{"compound": "CsCuScS3", "space_group": "Cmcm", "method": "DFT-r2SCAN", "nearest-neighbour Cu–S distance [Å]": 2.27, "nearest-neighbour Sc–S distance [Å]": 2.59, "nearest-neighbour Cs–S distance [Å]": 3.56}
{"compound": "monoclinic Zr₂Ni₇", "space_group": "C2/m", "method": "DFT-r2SCAN", "width of the hyperbolic frequency range [eV]": 0.00, "mean ε2 over 800–2500 nm (interband only, no Drude term)": 53}
{"compound": "MgIrSn", "space_group": "P4/nmm", "method": "DFT-r2SCAN", "orbital-resolved DOS at EF for Ir 5d (eV⁻¹ per Ir atom)": 0.34, "orbital-resolved DOS at EF for Sn 5s (eV⁻¹ per Sn atom)": 0.046, "orbital-resolved DOS at EF for Sn 5p (eV⁻¹ per Sn atom)": 0.52}
{"compound": "trigonal RbPbIrCl₆", "space_group": "P3̄1c", "method": "r2SCAN+rVV10", "nearest-neighbour Ir–Cl distance [Å]": 2.36, "nearest-neighbour Pb–Cl distance [Å]": 2.90, "nearest-neighbour Rb–Cl distance [Å]": 3.20}
{"compound": "tetragonal K₂NaTaTe₄", "space_group": "I4̄2m", "method": "r2SCAN+rVV10", "E_hull [meV atom⁻¹]": 16, "cohesive energy [eV/atom]": 3.54, "crystallographic density Dx [g/cm3]": 4.65, "ΔEf with SOC [eV/atom]": -0.873}
{"compound": "rhombohedral Y₈SiSe₄S₃", "space_group": "R3̄m", "method": "DFT-r2SCAN", "Drude plasma frequency [eV]": 3.60, "vF,rms [×10⁵ m/s]": 5.60, "ρ0λ product [×10⁻¹⁶ Ω m²]": 23.1, "lowest free-carrier plasma energy [eV]": 3.05, "ωp,max [eV]": 3.85, "product of resistivity and electron mean free path along the most favourable axis [×10⁻¹⁶ Ω m²]": 20.3}
{"compound": "monoclinic Ca₆NiAg₂", "space_group": "P2₁/c", "method": "DFT-r2SCAN", "orbital-resolved DOS at EF for Ca 3d (eV⁻¹ per Ca atom)": 0.41, "orbital-resolved DOS at EF for Ni 3d (eV⁻¹ per Ni atom)": 0.15, "orbital-resolved DOS at EF for Ag 4d (eV⁻¹ per Ag atom)": 0.019}
{"compound": "tetragonal ZrTi₂Pd₃", "space_group": "P4/mmm", "method": "DFT-r2SCAN", "ε1 at 633 nm": -8.5, "imaginary part of the dielectric constant at a wavelength of 633 nm": 14}
{"compound": "InGaSnO5", "space_group": "P2/m", "method": "DFT-r2SCAN", "average Bader volume of In [Å^3]": 11.4, "average Bader volume of Ga [Å^3]": 9.0, "average Bader volume of Sn [Å^3]": 10.1, "average Bader volume of O [Å^3]": 14.2}
{"compound": "LiSr3MoO6", "space_group": "C2/c", "method": "r2SCAN+U", "depth of the other spin channel's band edge below the valence band maximum [eV]": 1.60, "CBM offset between the two spin channels [eV]": 0.50}
{"compound": "BaZnOS", "space_group": "P3m1", "method": "DFT-r2SCAN", "electron eff. mass (ab plane) [m0]": 0.22, "c-axis electron effective mass [m0]": 0.66}
{"compound": "trigonal CaI₂", "space_group": "P3̄m1", "method": "r2SCAN+rVV10", "average Bader volume of Ca [Å^3]": 14.5, "average Bader volume of I [Å^3]": 52.6}
{"compound": "tetragonal Ta₂VMn", "space_group": "P4/mmm", "method": "DFT-r2SCAN", "absolute value of eQV_zz/h at the vanadium nucleus [MHz]": 1.11, "highest V NQR frequency [MHz]": 0.237, "Vzz(Mn) [×10²¹ V/m²]": 1.26, "asymmetry parameter η of the Mn EFG tensor": 0.00, "absolute value of eQV_zz/h at the manganese nucleus [MHz]": 10.1, "highest Mn NQR frequency [MHz]": 3.02}
{"compound": "HfTi2Ag", "space_group": "P4/mmm", "method": "DFT-r2SCAN", "DOS at the Fermi level (SOC included) [per eV per atom]": 0.77}
{"compound": "orthorhombic NiAl₂S₄", "space_group": "Imma", "method": "r2SCAN shifted to the HSE06 gap", "long-wavelength index of refraction": 2.59, "clamped-ion dielectric permittivity ε(∞)": 6.70, "refractive index n (λ = 589 nm)": 2.92, "long-wavelength birefringence": 0.034, "Δn(589 nm)": 0.140, "direct-transition absorption onset at α = 1 × 10⁴ cm⁻¹ [eV]": 2.25}
{"compound": "orthorhombic ZnBeSe₂", "space_group": "Pmc2₁", "method": "DFT-r2SCAN", "density of states effective mass for electrons [m0]": 0.30, "CB effective density of states at 300 K [cm⁻³]": 4.2e+18, "energy difference between the first and second conduction bands [eV]": 0.23, "mh [m0]": 0.63, "mh* (DOS) [m0]": 0.83, "effective valence band density of states (300 K) [cm⁻³]": 1.9e+19}